First-principles data

When phi-AgIn2 (No. 140) (-1% equibiaxial strain in (001)) is calculated with HSE (remark: doubtful: the k-mesh, or the interpolation on it, may be too coarse), the energy relative to the unstrained cell is 0.827 meV/atom.